- Pt (111)/KTaO3 (110) interface: r2SCAN+rVV10 interlayer distance at the interface 1.82 Å
- Ag (111)/ZnO (11−20) interface: r2SCAN+rVV10 interlayer distance at the interface 2.26 Å
- Co (0001)/rutile-type TiO2 (100) interface: r2SCAN+rVV10 interlayer distance at the interface 1.46 Å
- Cd(0001) on PbF2(111) (fluorite structure): r2SCAN+rVV10 interlayer distance at the interface 2.63 Å
- Pb(001) on BeO(10−10) (wurtzite structure): r2SCAN+rVV10 interlayer distance at the interface 3.20 Å
- Pd (111)/β-gallia-type Al2O3 (100) interface: r2SCAN+rVV10 interlayer distance at the interface 2.49 Å
- Au(111) on KTaO3(110) (cubic perovskite structure): r2SCAN+rVV10 interlayer distance at the interface 2.30 Å
- Ni (111)/Y2Si2O7 (110) interface: r2SCAN+rVV10 interlayer distance at the interface 2.07 Å
- NiAl (110)/YF3 (010) interface: r2SCAN+rVV10 interlayer distance at the interface 2.54 Å
- Pt (111)/SnO2 (101) interface: r2SCAN+rVV10 interlayer distance at the interface 1.88 Å
- Cu (111)/La2SiO5 (100) interface: r2SCAN+rVV10 interlayer distance at the interface 2.21 Å
- Ta (110)/LiTaO3 (11−20) interface: r2SCAN+rVV10 interlayer distance at the interface 1.30 Å